Simulation summary

At the transition-state theory on ωB97M-V//r2SCAN+rVV10 level, the reaction O-Fe(C5H5)* + H2O → O-Fe(OH)* + CpH (co-reactant's ligand exchange; following O-H* + FeCp2 → O-Fe(C5H5)* + CpH; the grafted Fe is bonded to one O and one OH of the surface) on α-cristobalite SiO2(101) with 4.9 single silanols per nm² (1.63 nm² cell) (remark: r2SCAN+rVV10 missed its lab check on barriers; the products lie above the transition state) shows a log10(rate/s⁻¹) per free site from the gas at 1 Torr, 100 °C of 3.3, a log10(rate/s⁻¹) per free site from the gas at 1 Torr, 200 °C of 3.0, a log10(rate/s⁻¹) per free site from the gas at 1 Torr, 300 °C of 2.8, a log10(rate/s⁻¹) per free site from the gas at 1 Torr, 400 °C of 2.7, a log10 of the rate constant in s⁻¹ from an intermediate at 100 °C of 2.7 and a log10 of the rate constant in s⁻¹ from an intermediate at 200 °C of 4.8.